Computed values

Task: estimate the r2SCAN+U result for ScAlCr2O6 (R3).
Answer: specific heat at constant volume at 298 K 0.645 J/g·K